PBEsol gives Bi₂HgO₆Ti in P4mm (at a pressure of 2 GPa) a theoretical band gap of 1.82 eV.

PBEsol gives MgCdZn2S4 in Amm2 (+3.6% biaxial strain in the (010) plane) a theoretical band gap of 1.48 eV.